4H-SiC (P63mc), B on C's site next to N on C's site, 4H polytype, charge +1, spin 1/2, on the hexagonal site of C and the quasi-cubic site of C, about C1 symmetry, nucleus: Si with 3 C at 1.89 to 1.90 Å and 1 B at 1.92 Å, 1.92 Å from the atom with the most spin; HSE06 (remark: the isotropic part lacks core polarization); ²⁹Si A-tensor principal component of least magnitude: 20.1 MHz; ²⁹Si hyperfine parameter A2 (principal values ordered by magnitude): 20.3 MHz; ²⁹Si A-tensor eigenvalue of greatest magnitude: 20.9 MHz
gas-phase reaction SiH3(nPr) → SiH3 + nPr; a collision-limit estimate on PBE0-D3(BJ) (remark: not checked against measurements); upper-limit estimate of log10(k∞ / s⁻¹) at T = 200 °C: -18.4; upper-limit estimate of log10(k∞ / s⁻¹) at T = 300 °C: -11.8; upper-limit estimate of log10(k∞ / s⁻¹) at T = 400 °C: -7.3
vapor-phase elimination of atomic H from HCOOH to give HOCO, parent molecule: formic acid; r2SCAN-D4//ωB97X-D3(BJ) (remark: not checked against measurements); bond dissociation energy at 0 K: 4.07 eV
amorphous phase of InGaZnO4 (3 K/ps quench), O atom (bonded to 1 In, 2 Ga and 1 Zn; 2.91 Å from the defect) at an O vacancy (charge 0; the missing O was bonded to 2 In, 1 Ga and 1 Zn; nearest metals Ga at 1.5 Å, Zn at 1.8 Å, In at 2.0 Å, In at 2.5 Å and Zn at 3.3 Å); r2SCAN (remark: such values missed their lab check; a learned potential made the glass); ¹⁷O QCC (C_Q): 3.09 MHz; ηQ: 0.30
aqueous conversion of [W(OH)4(H2O)2] (distorted octahedral, triplet) to [WO(OH)2(H2O)3] (octahedral, singlet), water gained or lost referenced to the liquid; LC-ωPBE-D3(BJ)/SMD//B3LYP-D4 with no outer waters (remark: not checked against measurements); standard Gibbs energy difference (products − reactants) at 25 °C: 61.4 kJ mol⁻¹
Ru (P6_3/mmc), ledge along [-12-10] characteristic of vicinal planes tilted towards (0001) from the (10-11) face, 7-fold coordinated Ru atom (cutoff 3.15 Å) on the unreconstructed (30-34) vicinal surface, monolayer-high steps, 15.6 Å wide terraces with closely spaced top two planes, edge termination second lowest in PBEsol energy, with 7-fold coordinated Ru as its least coordinated atom; PBEsol; displacement Δz from the ideal bulk site along the outward normal of the vicinal surface: -0.13 Å; mean signed deviation of bond lengths from their bulk values: -2.3 %; centroid of the occupied d-projected DOS with respect to EF: -2.51 eV
α-quartz GeO2 (P3121), F migration by the interstitial mechanism, path: the lowest for long-range travel along one line, charge -1; r2SCAN (remark: not checked against measurements); migration barrier Em: 0.25 eV
amorphous In-Ga-O with In:Ga = 1:5, Ga atom (neighbours O at 1.85, 1.85, 1.89 and 2.19 Å; H at 1.69 Å; nearest metal Ga at 2.96 Å; 1.69 Å from the defect) at an O vacancy holding one H (charge 0; as H on metal; the missing O was bonded to 3 Ga; nearest metals Ga at 1.9 Å, Ga at 1.9 Å, Ga at 2.0 Å, Ga at 3.1 Å and Ga at 3.6 Å); LAK on r2SCAN geometries (remark: not checked against measurements; a learned potential made the glass; the isotropic part lacks core polarization; this form is never the stable one in HSE06); ⁶⁹Ga isotropic hyperfine coupling constant: 146 MHz; principal value of A(⁶⁹Ga) with the smallest magnitude: 138 MHz; intermediate-magnitude principal value of the ⁶⁹Ga hyperfine tensor: 139 MHz; ⁶⁹Ga hyperfine coupling Azz (largest-magnitude principal value): 162 MHz